Crystal; System; Theory; Remark; Result
amorphous gallium zinc oxide with an atomic Ga:Zn ratio of 1:2; "Zn atom (neighbours O at 1.87, 1.91 and 1.92 Å; nearest metal Ga at 2.84 Å; 2.53 Å from the defect) at an O vacancy holding one H (charge 0; as H on metal; the missing O was bonded to 2 Ga and 1 Zn; nearest metals Zn at 1.9 Å, Ga at 2.0 Å, Ga at 2.0 Å, Zn at 2.5 Å and Ga at 3.3 Å)"; DFT (r2SCAN); "a learned potential made the glass; it may ionize in a larger cell; this form is never the stable one in HSE06"; "N_s↑ − N_s↓ in the atom's PAW sphere 0.011 electrons; p-orbital spin population in the atom's PAW sphere 0.028 electrons; on-site d spin population (PAW sphere) 0.015 electrons"
amorphous InGaZnO_x (In/Ga/Zn molar ratio 5/1/6); "In atom (neighbours O at 2.14, 2.14, 2.16, 2.25 and 2.31 Å; nearest metal In at 3.29 Å; 4.64 Å from the defect) at an O vacancy (charge +1; the missing O was bonded to 1 In, 1 Ga and 2 Zn; nearest metals Ga at 1.6 Å, In at 2.1 Å, Zn at 2.2 Å, Zn at 2.9 Å and Zn at 2.9 Å)"; HSE06 on r²SCAN geometries; "a learned potential made the glass; it may ionize in a larger cell; this form is never the stable one in HSE06"; "N_s↑ − N_s↓ in the atom's PAW sphere 0.001 electrons; p-orbital spin population in the atom's PAW sphere 0.000 electrons; on-site d spin population (PAW sphere) 0.000 electrons"
amorphous indium zinc oxide with an atomic In:Zn ratio of 1:5; "O atom (neighbours Zn at 1.99 Å (which has 3 O), Zn at 2.03 Å (4 O), Zn at 2.06 Å (4 O), In at 2.24 Å (6 O); 2.49 Å from the defect) with the most spin in its sphere at interstitial H (charge 0; as H on metal; nearest metals Zn at 1.7 Å, Zn at 1.7 Å, In at 2.8 Å, Zn at 3.0 Å and In at 3.0 Å)"; LAK on r²SCAN geometries; "a learned potential made the glass; the structure isn't a minimum in HSE06; this form is never the stable one in HSE06"; "N_s↑ − N_s↓ in the atom's PAW sphere 0.004 electrons; p-orbital spin population in the atom's PAW sphere 0.166 electrons"
amorphous InGaZnO4 with a low mass density of 5.53 g cm⁻³; "In atom (neighbours O at 2.10, 2.11, 2.17 and 2.24 Å; nearest metal Ga at 2.99 Å; 1.77 Å from the defect) with the most spin in its sphere at an O vacancy (charge +1; the missing O was bonded to 3 In and 1 Ga; nearest metals In at 1.8 Å, Ga at 2.0 Å, In at 2.5 Å, In at 2.6 Å and Zn at 3.2 Å)"; LAK on r²SCAN geometries; "a learned potential made the glass; this form is never the stable one in HSE06"; "N_s↑ − N_s↓ in the atom's PAW sphere 0.063 electrons; p-orbital spin population in the atom's PAW sphere 0.072 electrons; on-site d spin population (PAW sphere) 0.011 electrons"
amorphous InGaZnO_x (In/Ga/Zn molar ratio 1/3/2); "Zn atom (neighbours O at 2.00, 2.06, 2.13 and 2.17 Å; H at 1.85 Å; nearest metal Ga at 3.01 Å; 1.85 Å from the defect) at interstitial H (charge 0; as H on metal; nearest metals Zn at 1.9 Å, Zn at 2.5 Å, Ga at 2.5 Å, Zn at 2.7 Å and Ga at 3.0 Å)"; LAK on r²SCAN geometries; "a learned potential made the glass; the structure isn't a minimum in HSE06; this form is never the stable one in HSE06"; "N_s↑ − N_s↓ in the atom's PAW sphere -0.004 electrons; p-orbital spin population in the atom's PAW sphere 0.012 electrons; on-site d spin population (PAW sphere) 0.049 electrons"
amorphous indium zinc oxide with an atomic In:Zn ratio of 2:1; "In atom (neighbours O at 2.03, 2.05, 2.09, 2.18 and 2.30 Å; nearest metal In at 3.13 Å; 3.71 Å from the defect) at an O vacancy (charge +1; the missing O was bonded to 1 In and 2 Zn; nearest metals Zn at 1.8 Å, In at 2.1 Å, Zn at 2.5 Å, In at 3.5 Å and In at 3.5 Å)"; LAK on r²SCAN geometries; "a learned potential made the glass; this form is never the stable one in HSE06"; "N_s↑ − N_s↓ in the atom's PAW sphere -0.001 electrons; p-orbital spin population in the atom's PAW sphere -0.002 electrons; on-site d spin population (PAW sphere) 0.000 electrons"
In2O3 in the amorphous phase; "In atom (neighbours O at 2.07, 2.09, 2.17, 2.18 and 2.30 Å; nearest metal In at 3.14 Å; 5.12 Å from the defect) at an O vacancy holding one H (charge 0; as H on metal; the missing O was bonded to 3 In; nearest metals In at 1.6 Å, In at 2.1 Å, In at 2.4 Å, In at 3.1 Å and In at 3.8 Å)"; DFT (r2SCAN); "a learned potential made the glass; this form is never the stable one in HSE06"; "N_s↑ − N_s↓ in the atom's PAW sphere 0.004 electrons; p-orbital spin population in the atom's PAW sphere 0.002 electrons; on-site d spin population (PAW sphere) 0.001 electrons"
amorphous In-Zn oxide (In:Zn = 1:3); "O atom (neighbours Zn at 1.91 Å (which has 4 O), Zn at 1.92 Å (3 O), Zn at 2.12 Å (5 O), Zn at 2.15 Å (5 O); 3.43 Å from the defect) at an O vacancy (charge +1; the missing O was bonded to 1 In and 3 Zn; nearest metals Zn at 1.9 Å, Zn at 2.0 Å, Zn at 2.4 Å, In at 2.6 Å and Zn at 3.1 Å)"; DFT (r2SCAN); "a learned potential made the glass; it may ionize in a larger cell; this form is never the stable one in HSE06"; "N_s↑ − N_s↓ in the atom's PAW sphere 0.002 electrons; p-orbital spin population in the atom's PAW sphere 0.030 electrons"
amorphous gallium zinc oxide with an atomic Ga:Zn ratio of 2:1; "Ga atom (neighbours O at 1.84, 1.89 and 1.89 Å; nearest metal Ga at 3.03 Å; 1.77 Å from the defect) with the most spin in its sphere at an O vacancy (charge +1; the missing O was bonded to 3 Ga; nearest metals Ga at 1.8 Å, Ga at 1.8 Å, Ga at 2.6 Å, Ga at 3.5 Å and Ga at 3.5 Å)"; HSE06 on r²SCAN geometries; "a learned potential made the glass; this form is never the stable one in HSE06"; "N_s↑ − N_s↓ in the atom's PAW sphere 0.127 electrons; p-orbital spin population in the atom's PAW sphere 0.110 electrons; on-site d spin population (PAW sphere) 0.009 electrons"
amorphous InGaZnO_x (In/Ga/Zn molar ratio 4/1/1); "O atom (neighbours Ga at 1.88 Å (which has 5 O), In at 2.09 Å (4 O), In at 2.11 Å (6 O); 3.06 Å from the defect) at an O vacancy (charge +1; the missing O was bonded to 3 In and 1 Zn; nearest metals In at 2.2 Å, In at 2.3 Å, Zn at 2.6 Å, In at 2.6 Å and Ga at 3.3 Å)"; HSE06 on r²SCAN geometries; "a learned potential made the glass; it may ionize in a larger cell; this form is never the stable one in HSE06"; "N_s↑ − N_s↓ in the atom's PAW sphere 0.006 electrons; p-orbital spin population in the atom's PAW sphere 0.036 electrons"
amorphous indium gallium oxide with an atomic In:Ga ratio of 1:2; "H atom (neighbours Ga at 1.58 Å (which has 3 O); nearest O at 2.69 and 2.75 Å) at an O vacancy holding one H (charge 0; as H on metal; the missing O was bonded to 2 Ga; nearest metals Ga at 1.6 Å, Ga at 1.9 Å, Ga at 2.6 Å, In at 3.2 Å and Ga at 3.5 Å)"; LAK on r²SCAN geometries; "a learned potential made the glass; it may ionize in a larger cell; this form is never the stable one in HSE06"; N_s↑ − N_s↓ in the atom's PAW sphere 0.041 electrons
amorphous gallium zinc oxide with an atomic Ga:Zn ratio of 1:5; "Zn atom (neighbours O at 1.96, 1.97, 1.98 and 2.05 Å; H at 1.84 Å; nearest metal Zn at 2.89 Å; 1.84 Å from the defect) at interstitial H (charge 0; as H on metal; nearest metals Zn at 1.8 Å, Zn at 1.8 Å, Zn at 2.7 Å, Zn at 2.9 Å and Zn at 2.9 Å)"; DFT (r2SCAN); "a learned potential made the glass; this form is never the stable one in HSE06"; "N_s↑ − N_s↓ in the atom's PAW sphere -0.009 electrons; p-orbital spin population in the atom's PAW sphere -0.003 electrons; on-site d spin population (PAW sphere) 0.063 electrons"
amorphous InGaZnO_x (In/Ga/Zn molar ratio 1/3/6); "Ga atom (neighbours O at 1.83, 1.83 and 1.90 Å; nearest metal Zn at 2.79 Å; 1.55 Å from the defect) with the most spin in its sphere at an O vacancy (charge +1; the missing O was bonded to 1 Ga and 3 Zn; nearest metals Ga at 1.6 Å, Zn at 2.0 Å, Zn at 2.0 Å, Zn at 2.6 Å and Zn at 3.5 Å)"; LAK on r²SCAN geometries; "a learned potential made the glass; this form is never the stable one in HSE06"; "N_s↑ − N_s↓ in the atom's PAW sphere 0.089 electrons; p-orbital spin population in the atom's PAW sphere 0.113 electrons; on-site d spin population (PAW sphere) 0.007 electrons"
amorphous In-Ga-Zn oxide (In:Ga:Zn = 2:1:1); "O atom (neighbours Ga at 2.04 Å (which has 5 O), In at 2.16 Å (4 O), In at 2.17 Å (7 O), In at 2.32 Å (6 O); 2.62 Å from the defect) at an O vacancy (charge +1; the missing O was bonded to 3 In and 1 Zn; nearest metals In at 1.9 Å, Zn at 2.2 Å, In at 2.3 Å, In at 2.4 Å and Ga at 3.3 Å)"; LAK on r²SCAN geometries; "a learned potential made the glass; this form is never the stable one in HSE06"; "N_s↑ − N_s↓ in the atom's PAW sphere 0.009 electrons; p-orbital spin population in the atom's PAW sphere 0.094 electrons"
amorphous indium gallium oxide with an atomic In:Ga ratio of 1:5; "Ga atom (neighbours O at 1.81, 1.84, 1.85 and 1.86 Å; nearest metal Ga at 2.84 Å; 2.88 Å from the defect) at interstitial H (charge 0; as unbonded H; nearest metals Ga at 2.2 Å, Ga at 2.9 Å, Ga at 3.0 Å, Ga at 3.1 Å and Ga at 3.1 Å)"; LAK on r²SCAN geometries; "a learned potential made the glass; this form is never the stable one in HSE06"; "N_s↑ − N_s↓ in the atom's PAW sphere -0.001 electrons; p-orbital spin population in the atom's PAW sphere -0.002 electrons; on-site d spin population (PAW sphere) 0.001 electrons"
amorphous InGaZnO_x (In/Ga/Zn molar ratio 1/1/2); "O atom (neighbours Zn at 1.95 Å (which has 4 O), Zn at 1.99 Å (4 O), In at 2.18 Å (5 O), In at 2.40 Å (5 O); 2.5 Å from the defect) at interstitial H (charge 0; as H on metal; nearest metals Zn at 1.7 Å, Zn at 1.7 Å, Ga at 2.7 Å, Zn at 3.1 Å and In at 3.2 Å)"; LAK on r²SCAN geometries; "a learned potential made the glass; the structure isn't a minimum in HSE06; this form is never the stable one in HSE06"; "N_s↑ − N_s↓ in the atom's PAW sphere 0.003 electrons; p-orbital spin population in the atom's PAW sphere 0.093 electrons"
amorphous InGaZnO_x (In/Ga/Zn molar ratio 1/1/4); "H atom (neighbours Zn at 1.78 Å (which has 4 O), Zn at 1.79 Å (3 O); nearest O at 2.38 and 2.42 Å) with the most spin in its sphere at interstitial H (charge 0; as H on metal; nearest metals Zn at 1.8 Å, Zn at 1.8 Å, Ga at 3.1 Å, In at 3.1 Å and Zn at 3.2 Å)"; HSE06 on r²SCAN geometries; "a learned potential made the glass; the structure isn't a minimum in HSE06; this form is never the stable one in HSE06"; N_s↑ − N_s↓ in the atom's PAW sphere 0.207 electrons
amorphous In-Ga-Zn oxide (In:Ga:Zn = 3:1:2); "In atom (neighbours O at 2.08, 2.11, 2.13, 2.21 and 2.22 Å; H at 2.08 Å; nearest metal Zn at 3.09 Å; 2.08 Å from the defect) at interstitial H (charge 0; as H on metal; nearest metals Zn at 1.9 Å, In at 2.1 Å, In at 2.4 Å, Zn at 2.8 Å and In at 3.3 Å)"; HSE06 on r²SCAN geometries; "a learned potential made the glass; the structure isn't a minimum in HSE06; this form is never the stable one in HSE06"; "N_s↑ − N_s↓ in the atom's PAW sphere -0.012 electrons; p-orbital spin population in the atom's PAW sphere -0.008 electrons; on-site d spin population (PAW sphere) 0.011 electrons"
amorphous InGaZnO_x (In/Ga/Zn molar ratio 1/4/1); "O atom (neighbours Ga at 1.84 Å (which has 5 O), Ga at 2.09 Å (4 O), Ga at 2.21 Å (6 O), In at 2.27 Å (5 O); 2.27 Å from the defect) at an O vacancy (charge +1; the missing O was bonded to 3 Ga; nearest metals Ga at 1.8 Å, Ga at 2.0 Å, Ga at 2.2 Å, Ga at 3.1 Å and Zn at 3.1 Å)"; HSE06 on r²SCAN geometries; "a learned potential made the glass; it may ionize in a larger cell; this form is never the stable one in HSE06"; "N_s↑ − N_s↓ in the atom's PAW sphere 0.011 electrons; p-orbital spin population in the atom's PAW sphere 0.057 electrons"
amorphous InGaZnO_x (In/Ga/Zn molar ratio 3/1/1); "In atom (neighbours O at 2.11, 2.12, 2.15, 2.18 and 2.24 Å; nearest metal Ga at 3.00 Å; 2.11 Å from the defect) at an O vacancy (charge +1; the missing O was bonded to 3 In; nearest metals In at 2.0 Å, In at 2.1 Å, In at 2.3 Å, In at 3.3 Å and Ga at 3.6 Å)"; LAK on r²SCAN geometries; "a learned potential made the glass; it may ionize in a larger cell; this form is never the stable one in HSE06"; "N_s↑ − N_s↓ in the atom's PAW sphere 0.038 electrons; p-orbital spin population in the atom's PAW sphere 0.031 electrons; on-site d spin population (PAW sphere) 0.009 electrons"
amorphous Ga2O3; "H atom (neighbours Ga at 1.58 Å (which has 2 O); nearest O at 2.26 and 2.66 Å) at an O vacancy holding one H (charge 0; as H on metal; the missing O was bonded to 2 Ga; nearest metals Ga at 1.2 Å, Ga at 2.2 Å, Ga at 3.2 Å, Ga at 3.5 Å and Ga at 3.5 Å)"; DFT (r2SCAN); "a learned potential made the glass; this form is never the stable one in HSE06"; N_s↑ − N_s↓ in the atom's PAW sphere 0.078 electrons
amorphous InGaZnO_x (In/Ga/Zn molar ratio 2/1/3); "O atom (neighbours Ga at 1.81 Å (which has 3 O), In at 2.12 Å (6 O), Ga at 2.12 Å (5 O); 5.46 Å from the defect) at an O vacancy holding one H (charge 0; as H on metal; the missing O was bonded to 1 In and 3 Zn; nearest metals Zn at 1.9 Å, Zn at 2.2 Å, In at 2.2 Å, Zn at 2.4 Å and Zn at 3.2 Å)"; LAK on r²SCAN geometries; "a learned potential made the glass; it may ionize in a larger cell; this form is never the stable one in HSE06"; "N_s↑ − N_s↓ in the atom's PAW sphere 0.005 electrons; p-orbital spin population in the atom's PAW sphere 0.064 electrons"
amorphous gallium zinc oxide with an atomic Ga:Zn ratio of 5:1; "O atom (neighbours Ga at 1.83 Å (which has 4 O), Ga at 1.97 Å (5 O), Zn at 2.00 Å (3 O); 3.5 Å from the defect) at an O vacancy holding one H (charge 0; as H on metal; the missing O was bonded to 3 Ga; nearest metals Ga at 1.8 Å, Ga at 1.9 Å, Ga at 2.8 Å, Ga at 2.9 Å and Zn at 3.4 Å)"; LAK on r²SCAN geometries; "a learned potential made the glass; the structure isn't a minimum in HSE06; this form is never the stable one in HSE06"; "N_s↑ − N_s↓ in the atom's PAW sphere 0.003 electrons; p-orbital spin population in the atom's PAW sphere 0.030 electrons"
amorphous InGaZnO_x (In/Ga/Zn molar ratio 1/2/1); "In atom (neighbours O at 2.03, 2.13, 2.15, 2.17 and 2.24 Å; nearest metal Ga at 3.17 Å; 4.13 Å from the defect) at an O vacancy (charge +1; the missing O was bonded to 1 In, 2 Ga and 1 Zn; nearest metals Ga at 1.9 Å, Zn at 2.0 Å, In at 2.3 Å, Ga at 2.5 Å and Ga at 3.1 Å)"; LAK on r²SCAN geometries; "a learned potential made the glass; this form is never the stable one in HSE06"; "N_s↑ − N_s↓ in the atom's PAW sphere 0.004 electrons; p-orbital spin population in the atom's PAW sphere 0.001 electrons; on-site d spin population (PAW sphere) 0.001 electrons"
amorphous InGaZnO_x (In/Ga/Zn molar ratio 2/1/2); "In atom (neighbours O at 2.04, 2.14, 2.14, 2.27 and 2.29 Å; nearest metal In at 3.28 Å; 2.6 Å from the defect) at an O vacancy (charge +1; the missing O was bonded to 2 In, 1 Ga and 1 Zn; nearest metals Zn at 1.9 Å, In at 2.2 Å, Ga at 2.4 Å, In at 2.6 Å and Zn at 3.1 Å)"; DFT (r2SCAN); "a learned potential made the glass; it may ionize in a larger cell; this form is never the stable one in HSE06"; "N_s↑ − N_s↓ in the atom's PAW sphere 0.008 electrons; p-orbital spin population in the atom's PAW sphere 0.003 electrons; on-site d spin population (PAW sphere) 0.001 electrons"
amorphous In-Zn oxide (In:Zn = 1:2); "H atom (neighbours Zn at 1.76 Å (which has 4 O), Zn at 1.78 Å (3 O); nearest O at 2.35 and 2.64 Å) with the most spin in its sphere at interstitial H (charge 0; as H on metal; nearest metals Zn at 1.8 Å, Zn at 1.8 Å, In at 3.0 Å, In at 3.1 Å and Zn at 3.2 Å)"; HSE06 on r²SCAN geometries; "a learned potential made the glass; the structure isn't a minimum in HSE06; this form is never the stable one in HSE06"; N_s↑ − N_s↓ in the atom's PAW sphere 0.219 electrons
amorphous InGaZnO_x (In/Ga/Zn molar ratio 2/3/1); "Zn atom (neighbours O at 1.94, 1.97, 1.97 and 2.03 Å; nearest metal Zn at 2.74 Å; 4.12 Å from the defect) at an O vacancy (charge +1; the missing O was bonded to 1 In and 2 Ga; nearest metals Ga at 1.8 Å, In at 2.3 Å, Ga at 2.6 Å, Ga at 3.4 Å and Ga at 3.8 Å)"; LAK on r²SCAN geometries; "a learned potential made the glass; this form is never the stable one in HSE06"; "N_s↑ − N_s↓ in the atom's PAW sphere 0.006 electrons; p-orbital spin population in the atom's PAW sphere 0.004 electrons; on-site d spin population (PAW sphere) 0.000 electrons"
amorphous Ga-Zn oxide (Ga:Zn = 1:1); "Zn atom (neighbours O at 1.88, 1.99 and 2.38 Å; nearest metal Ga at 3.11 Å; 1.89 Å from the defect) with the most spin in its sphere at an O vacancy (charge +1; the missing O was bonded to 1 Ga and 3 Zn; nearest metals Zn at 1.9 Å, Zn at 2.0 Å, Zn at 2.1 Å, Ga at 2.1 Å and Ga at 3.2 Å)"; LAK on r²SCAN geometries; "a learned potential made the glass; this form is never the stable one in HSE06"; "N_s↑ − N_s↓ in the atom's PAW sphere 0.085 electrons; p-orbital spin population in the atom's PAW sphere 0.054 electrons; on-site d spin population (PAW sphere) 0.001 electrons"
amorphous indium gallium oxide with an atomic In:Ga ratio of 1:1; "O atom (neighbours In at 2.14 Å (which has 6 O), In at 2.16 Å (4 O), In at 2.21 Å (5 O); 2.85 Å from the defect) at an O vacancy (charge +1; the missing O was bonded to 2 In and 1 Ga; nearest metals In at 2.1 Å, In at 2.3 Å, Ga at 3.3 Å, In at 3.4 Å and In at 3.6 Å)"; LAK on r²SCAN geometries; "a learned potential made the glass; it may ionize in a larger cell; this form is never the stable one in HSE06"; "N_s↑ − N_s↓ in the atom's PAW sphere 0.007 electrons; p-orbital spin population in the atom's PAW sphere 0.052 electrons"